Calculated properties

Task: estimate the r²SCAN+rVV10 result for the reaction Ga-O + H2O → Ga-OH + H-O of one molecule with one Ga-O bond in InGaZnO₄ in the amorphous state (at one 1.91 Å bond picked for a low transition state, with the attacked Ga bonded to 5 O, and the leaving O to 2 Ga and 1 In at angles of 104° and 105° to the bond, before the molecule comes) (remark: a learned potential made the glass).
Answer: net atomic charge on the attacked Ga (Bader) 1.94 e and q_Bader(leaving O) -1.28 e